compound	space group	method	result	lab value
TaW₆Pt	P4/nmm	r²SCAN	mass density 19.07 g/cm^3; cohesive energy per atom 7.83 eV/atom; N(EF) 0.42 per eV per atom	-
Pt₃Cd₇	Imm2	r²SCAN	mass density 10.29 g/cm^3; decomposition energy (negative if stable) 49 meV per atom; cohesive energy per atom 2.75 eV/atom; N(EF) 0.26 per eV per atom	-
ScP₅O₁₄	Pnma	r²SCAN	mass density 2.94 g/cm^3; decomposition energy (negative if stable) 26 meV per atom; cohesive energy per atom 5.50 eV/atom	-
AgNbO₃ (silver niobate)	R3c	r²SCAN	mass density 6.73 g/cm^3; decomposition energy (negative if stable) 15 meV per atom; cohesive energy per atom 5.64 eV/atom	AgNbO3 (phase not stated): density 6.8 g/cm³ (theoretical (X-ray) density)
Pt₄Pb	P4/m	PBEsol	mass density 19.90 g/cm^3; decomposition energy (negative if stable) 63 meV per atom; N(EF) 1.13 per eV per atom	-
Ac3MgIr	R3m	PBEsol	mass density 9.22 g/cm^3; decomposition energy (negative if stable) 29 meV per atom; N(EF) 0.96 per eV per atom	-
La12CuIr5O36	P-1	r²SCAN	mass density 6.94 g/cm^3; decomposition energy (negative if stable) 40 meV per atom; cohesive energy per atom 5.91 eV/atom; N(EF) 0.19 per eV per atom	-
CsCaAs	P4/nmm	r²SCAN+rVV10	mass density 3.78 g/cm^3; decomposition energy (negative if stable) -107 meV per atom; cohesive energy per atom 3.10 eV/atom	-
SiO₂ (silica)	Ia-3d	r²SCAN	mass density 2.30 g/cm^3; decomposition energy (negative if stable) 14 meV per atom; cohesive energy per atom 6.46 eV/atom	SiO2 (phase not stated): density 2.65 g/cm³ (crystalline), cohesive energy 445.8 kcal/mol (atomization enthalpy of polymeric solid)
Be₂AlSbTe₂	P6₃mc	r²SCAN+rVV10	mass density 4.73 g/cm^3; cohesive energy per atom 3.56 eV/atom	-
ZrTe	P-3m1	r²SCAN	mass density 6.92 g/cm^3; decomposition energy (negative if stable) 148 meV per atom; cohesive energy per atom 4.87 eV/atom; N(EF) 0.60 per eV per atom	-
W7Mo4Tc2Pb	Cmcm	r²SCAN+rVV10	mass density 15.00 g/cm^3; decomposition energy (negative if stable) 46 meV per atom; cohesive energy per atom 7.04 eV/atom; N(EF) 0.50 per eV per atom	-
Ir₆In₂PbB₃	P-62m	r²SCAN	mass density 14.67 g/cm^3; cohesive energy per atom 5.93 eV/atom; N(EF) 0.23 per eV per atom	-
InGaAl₂P₄	Pmn2₁	r²SCAN	mass density 3.48 g/cm^3; decomposition energy (negative if stable) 12 meV per atom; cohesive energy per atom 3.84 eV/atom	-
Ba3ZnNb32O56	P1	r²SCAN	mass density 6.27 g/cm^3; cohesive energy per atom 6.76 eV/atom	-
MgPtAl2O6	R3	r²SCAN	mass density 6.45 g/cm^3; decomposition energy (negative if stable) 51 meV per atom; cohesive energy per atom 5.58 eV/atom	-